{"compound": "bixbyite In2O3", "space_group": "Ia-3", "system": "Ge on In's site, S6-symmetric In site, charge +1, no free-carrier scattering, 1e20 defects/cm³", "method": "HSE06 (partly with r2SCAN force constants) + T-matrix and Boltzmann transport", "remark": "the same calculation in r2SCAN missed its lab check on dopants that give free carriers; the defect's scattering is probably a little low", "lattice thermal conductivity κ_L at 300 K for a boundary mean free path of 20 nm [W/m-K]": 3.64, "lattice thermal conductivity κ_L at 300 K for a boundary mean free path of 100 nm [W/m-K]": 5.98, "lattice thermal conductivity κ_L at 300 K for a boundary mean free path of 1000 nm [W/m-K]": 9.90}
{"compound": "cassiterite (tin dioxide)", "system": "N_O center, uncharged defect with 1 unpaired spin, mean over directions", "method": "r2SCAN + T-matrix and Boltzmann transport", "remark": "this method missed its lab check; leaves out scattering by the defect's spin or reorientation", "lattice thermal conductivity (LTC) with 1 × 10^17 defects/cm^3 at T = 300 K [W/m-K]": 47.1, "lattice thermal conductivity (LTC) with 1 × 10^18 defects/cm^3 at T = 300 K [W/m-K]": 47.1, "lattice thermal conductivity κ_l (300 K, 1e19 defects/cm³) [W/m-K]": 47.0, "lattice contribution to the thermal conductivity at 300 K with 1 × 10²⁰ defects per cm³ [W/m-K]": 45.6, "lattice part of the thermal conductivity at 300 K with 1 × 10²¹ defects per cm³ [W/m-K]": 36.9}
{"compound": "zinc-blende gallium arsenide", "space_group": "F-43m", "system": "Fe_i center, neutral defect with 2 unpaired electrons, concentration 1 × 10²⁰ cm⁻³", "method": "r2SCAN + T-matrix and Boltzmann transport", "remark": "this method missed its lab check; leaves out scattering by the defect's spin or reorientation", "phonon thermal conductivity at 300 K including only the defect's force-constant perturbation and not its mass [W/m-K]": 30.3}
{"compound": "wurtzite aluminum nitride", "system": "P_N center, charge state +1, 1 unpaired electron, free-carrier scattering neglected, defect concentration 1×10²⁰ cm⁻³, directionally averaged", "method": "r2SCAN + T-matrix and Boltzmann transport", "remark": "this method missed its lab check on dopants that give free carriers; the defect's scattering is probably a little low; leaves out scattering by the defect's spin or reorientation", "lattice thermal conductivity κ_L at 300 K for a boundary mean free path of 20 nm [W/m-K]": 25.3, "lattice thermal conductivity κ_L at 300 K for a boundary mean free path of 100 nm [W/m-K]": 47.0, "lattice thermal conductivity κ_L at 300 K for a boundary mean free path of 1000 nm [W/m-K]": 70.7}
{"compound": "cubic BAs", "space_group": "F-43m", "system": "Be on B's site, charge -1, no free-carrier scattering", "method": "r2SCAN + T-matrix and Boltzmann transport", "remark": "this method missed its lab check on dopants that give free carriers", "lattice thermal conductivity (LTC) with 1 × 10^17 defects/cm^3 at T = 300 K [W/m-K]": 1440, "lattice thermal conductivity (LTC) with 1 × 10^18 defects/cm^3 at T = 300 K [W/m-K]": 1360, "lattice thermal conductivity κ_l (300 K, 1e19 defects/cm³) [W/m-K]": 909, "lattice contribution to the thermal conductivity at 300 K with 1 × 10²⁰ defects per cm³ [W/m-K]": 306, "lattice part of the thermal conductivity at 300 K with 1 × 10²¹ defects per cm³ [W/m-K]": 102}
{"compound": "α-Ga2O3", "space_group": "R-3c", "system": "C on Ga's site, charge +1, C relaxed off the site, no free-carrier scattering, 1e20 defects/cm³, averaged over directions", "method": "PBEsol (partly with r2SCAN force constants) + T-matrix and Boltzmann transport", "remark": "the same calculation in r2SCAN missed its lab check on dopants that give free carriers; the defect's scattering is probably a little low", "lattice thermal conductivity at 300 K with defect scattering from force-constant changes only [W/m-K]": 12.0}
{"compound": "indium gallium zinc oxide", "space_group": "R3m", "system": "Hf_Ga center, ordered structure, +1 charge state, defect concentration 1×10²⁰ cm⁻³, electron-phonon scattering neglected", "method": "r2SCAN + T-matrix and Boltzmann transport", "remark": "this method missed its lab check on dopants that give free carriers; the defect's scattering is probably a little low; the real, disordered material conducts heat much less well", "lattice thermal conductivity perpendicular to the c axis at 300 K [W/m-K]": 22.7, "κ_L ∥ c at 300 K [W/m-K]": 17.5}
{"compound": "zinc-blende indium phosphide", "system": "Na_In center, defects of charge -2, ignoring scattering from mobile carriers", "method": "r2SCAN + T-matrix and Boltzmann transport", "remark": "this method missed its lab check on dopants that give free carriers; the defect's scattering is probably a little low", "lattice thermal conductivity (LTC) with 1 × 10^17 defects/cm^3 at T = 300 K [W/m-K]": 63.6, "lattice thermal conductivity (LTC) with 1 × 10^18 defects/cm^3 at T = 300 K [W/m-K]": 59.0, "lattice thermal conductivity κ_l (300 K, 1e19 defects/cm³) [W/m-K]": 40.4, "lattice contribution to the thermal conductivity at 300 K with 1 × 10²⁰ defects per cm³ [W/m-K]": 19.3, "lattice part of the thermal conductivity at 300 K with 1 × 10²¹ defects per cm³ [W/m-K]": 7.37}
{"compound": "alpha-alumina", "space_group": "R-3c", "system": "In_Al center, isotropic average, with 1e20 neutral defects per cm³", "method": "r2SCAN + T-matrix and Boltzmann transport", "remark": "this method missed its lab check", "lattice thermal conductivity κ_L at 300 K for a boundary mean free path of 20 nm [W/m-K]": 11.2, "lattice thermal conductivity κ_L at 300 K for a boundary mean free path of 100 nm [W/m-K]": 17.1, "lattice thermal conductivity κ_L at 300 K for a boundary mean free path of 1000 nm [W/m-K]": 24.2}
{"compound": "zinc-blende silicon carbide", "system": "Be_C center, charge-neutral, N↑ − N↓ = 2", "method": "r2SCAN + T-matrix and Boltzmann transport", "remark": "this method missed its lab check; leaves out scattering by the defect's spin or reorientation; may not be converged in the phonon mesh; rough, as it's largely extrapolated to long waves", "lattice part of the thermal conductivity at 300 K with 1 × 10²¹ defects per cm³ [W/m-K]": 59.1}
{"compound": "C", "space_group": "Fd-3m", "system": "F on C's site, charge +1, no free-carrier scattering", "method": "r2SCAN + T-matrix and Boltzmann transport", "remark": "this method missed its lab check on dopants that give free carriers", "lattice thermal conductivity (LTC) with 1 × 10^17 defects/cm^3 at T = 300 K [W/m-K]": 2320, "lattice thermal conductivity (LTC) with 1 × 10^18 defects/cm^3 at T = 300 K [W/m-K]": 2200, "lattice thermal conductivity κ_l (300 K, 1e19 defects/cm³) [W/m-K]": 1590, "lattice contribution to the thermal conductivity at 300 K with 1 × 10²⁰ defects per cm³ [W/m-K]": 652}
{"compound": "zinc-blende Ge0.5Si0.5", "space_group": "F-43m", "system": "Cu_i center, ordered structure, +1 charge state, defect concentration 1×10²⁰ cm⁻³, electron-phonon scattering neglected", "method": "HSE06 (partly with r2SCAN force constants) + T-matrix and Boltzmann transport", "remark": "the same calculation in r2SCAN missed its lab check on dopants that give free carriers; the real, disordered material conducts heat much less well", "phonon thermal conductivity at 300 K including only the defect's force-constant perturbation and not its mass [W/m-K]": 94.2}
{"compound": "hexagonal indium nitride", "system": "As_In center, charge state +2, free-carrier scattering neglected, defect concentration 1 × 10²⁰ cm⁻³, directionally averaged", "method": "r2SCAN + T-matrix and Boltzmann transport", "remark": "this method missed its lab check on dopants that give free carriers; the defect's scattering is probably a little low", "lattice thermal conductivity κ_L at 300 K for a boundary mean free path of 20 nm [W/m-K]": 9.49, "lattice thermal conductivity κ_L at 300 K for a boundary mean free path of 100 nm [W/m-K]": 20.5, "lattice thermal conductivity κ_L at 300 K for a boundary mean free path of 1000 nm [W/m-K]": 39.3}
{"compound": "rock-salt magnesium oxide", "system": "Nb_Mg center, neutral defect with 3 unpaired electrons, concentration 1 × 10²⁰ cm⁻³", "method": "r2SCAN + T-matrix and Boltzmann transport", "remark": "this method missed its lab check; leaves out scattering by the defect's spin or reorientation", "LTC at 300 K with the defect modelled solely by its mass difference ΔM [W/m-K]": 44.4, "lattice thermal conductivity at 300 K with defect scattering from force-constant changes only [W/m-K]": 46.2}
{"compound": "silicon-I", "system": "Be_Si center, 1E20 defects/cc, defect charge -2, free-carrier scattering off", "method": "HSE06 (partly with r2SCAN force constants) + T-matrix and Boltzmann transport", "remark": "the same calculation in r2SCAN missed its lab check on dopants that give free carriers", "lattice thermal conductivity κ_L at 300 K for a boundary mean free path of 20 nm [W/m-K]": 16.4, "lattice thermal conductivity κ_L at 300 K for a boundary mean free path of 100 nm [W/m-K]": 38.3, "lattice thermal conductivity κ_L at 300 K for a boundary mean free path of 1000 nm [W/m-K]": 74.4}
{"compound": "zinc-blende AlAs", "space_group": "F-43m", "system": "C on Al's site, neutral, 1 unpaired electron, 1e20 defects/cm³", "method": "HSE06 (partly with r2SCAN force constants) + T-matrix and Boltzmann transport", "remark": "the same calculation in r2SCAN missed its lab check; leaves out scattering by the defect's spin or reorientation; the change in the bonds probably reaches beyond the atoms calculated; from a small supercell, whose images affect the defect strongly", "LTC at 300 K with the defect modelled solely by its mass difference ΔM [W/m-K]": 91.2, "lattice thermal conductivity at 300 K with defect scattering from force-constant changes only [W/m-K]": 55.6}
{"compound": "zinc-blende GaP", "space_group": "F-43m", "system": "As on P's site, neutral, 1e20 defects/cm³", "method": "PBEsol (partly with r2SCAN force constants) + T-matrix and Boltzmann transport", "remark": "the same calculation in r2SCAN missed its lab check", "lattice thermal conductivity κ_L at 300 K for a boundary mean free path of 20 nm [W/m-K]": 7.36, "lattice thermal conductivity κ_L at 300 K for a boundary mean free path of 100 nm [W/m-K]": 17.4, "lattice thermal conductivity κ_L at 300 K for a boundary mean free path of 1000 nm [W/m-K]": 36.9}
{"compound": "zinc-blende indium arsenide", "space_group": "F-43m", "system": "H_As center, defect charge +2, off-center H resembling an interstitial next to a vacancy, scattering by free carriers excluded, 1e20 defects per cm³", "method": "HSE06 (partly with r2SCAN force constants) + T-matrix and Boltzmann transport", "remark": "the same calculation in r2SCAN missed its lab check on dopants that give free carriers", "LTC at 300 K with the defect modelled solely by its mass difference ΔM [W/m-K]": 23.6}
{"compound": "zinc-blende boron phosphide", "system": "Al_i center, 1E20 defects/cc, defect charge +3, free-carrier scattering off", "method": "r2SCAN + T-matrix and Boltzmann transport", "remark": "this method missed its lab check on dopants that give free carriers", "phonon thermal conductivity at 300 K including only the defect's force-constant perturbation and not its mass [W/m-K]": 310}
{"compound": "wurtzite gallium nitride", "space_group": "P63mc", "system": "Co_Ga center, orientation-averaged, defect charge -1, spin moment 3 μ_B, concentration 1·10²⁰ cm⁻³, neglecting scattering by free electrons and holes", "method": "HSE06 (partly with r2SCAN force constants) + T-matrix and Boltzmann transport", "remark": "the same calculation in r2SCAN missed its lab check on dopants that give free carriers; the defect's scattering is probably a little low; leaves out scattering by the defect's spin or reorientation", "lattice thermal conductivity κ_L at 300 K for a boundary mean free path of 20 nm [W/m-K]": 19.8, "lattice thermal conductivity κ_L at 300 K for a boundary mean free path of 100 nm [W/m-K]": 52.4, "lattice thermal conductivity κ_L at 300 K for a boundary mean free path of 1000 nm [W/m-K]": 116}
{"compound": "zinc-blende aluminum phosphide", "space_group": "F-43m", "system": "Ta_Al center, neutral defect with 2 unpaired electrons, concentration 1 × 10²⁰ cm⁻³", "method": "r2SCAN + T-matrix and Boltzmann transport", "remark": "this method missed its lab check; leaves out scattering by the defect's spin or reorientation", "lattice thermal conductivity κ_L at 300 K for a boundary mean free path of 20 nm [W/m-K]": 10.9, "lattice thermal conductivity κ_L at 300 K for a boundary mean free path of 100 nm [W/m-K]": 20.3, "lattice thermal conductivity κ_L at 300 K for a boundary mean free path of 1000 nm [W/m-K]": 29.0}
{"compound": "zinc-blende boron nitride", "system": "H_i center, 1E20 defects/cc, defect charge +1, free-carrier scattering off", "method": "r2SCAN + T-matrix and Boltzmann transport", "remark": "this method missed its lab check on dopants that give free carriers; the defect's scattering is probably a little low; rough, as an atom is too loosely held to be harmonic", "lattice thermal conductivity κ_L at 300 K for a boundary mean free path of 20 nm [W/m-K]": 59.5, "lattice thermal conductivity κ_L at 300 K for a boundary mean free path of 100 nm [W/m-K]": 153, "lattice thermal conductivity κ_L at 300 K for a boundary mean free path of 1000 nm [W/m-K]": 285}
{"compound": "zinc-blende gallium antimonide", "system": "Sn_Ga center, 1E20 defects/cc, defect charge +1, free-carrier scattering off", "method": "r2SCAN + T-matrix and Boltzmann transport", "remark": "this method missed its lab check on dopants that give free carriers; the defect's scattering is probably a little low", "lattice thermal conductivity at 300 K with defect scattering from force-constant changes only [W/m-K]": 33.7}
{"compound": "monoclinic HfO2", "space_group": "P21/c", "system": "C on O's site, threefold O site, charge -2, no free-carrier scattering, 1e20 defects/cm³, averaged over directions", "method": "PBEsol (partly with r2SCAN force constants) + T-matrix and Boltzmann transport", "remark": "the same calculation in r2SCAN missed its lab check on dopants that give free carriers; the defect's scattering is probably a little low; the host's anharmonic force constants fit less well than usual", "lattice thermal conductivity at 300 K with defect scattering from force-constant changes only [W/m-K]": 10.8}